Simulation summary

Within r2SCAN meta-GGA, an O atom (bonded to 2 In and 1 Ga; 1.77 Å from the defect) at an O vacancy holding one H (charge -1; as H on metal; the missing O was bonded to 3 In; nearest metals In at 1.9 Å, In at 2.0 Å, In at 2.2 Å, Zn at 3.0 Å and In at 3.1 Å) in amorphous InGaZnO4 (remark: not checked against measurements; a learned potential made the glass; it may ionize in a larger cell; metals trap two of the electrons, and in HSE06 such forms are almost never as stable as charge +1; without the cell's charged background, about 0.2 eV higher per unit of positive charge; with the core hole its sign may differ) is found to have an initial-state O 1s core-level binding energy shift relative to the O average in the defect-free film of -0.07 eV and an initial-state contribution to the O 1s binding energy shift, referenced to the same atom with no defect present of 0.13 eV.